V_O defect in the interface region of a-ZrO2 on a-Al2O3 (1.9 Å into the amorphous Al2O3 from interface 1) was studied in HISS (remark: one site in one model; one charge is only metastable; includes a wider rearrangement of the stack; a lower structure may be missing; the same calculation in HSE06 missed its lab check), where its E(+2/+1) − EV, with EV of amorphous ZrO2 equals 6.90 eV.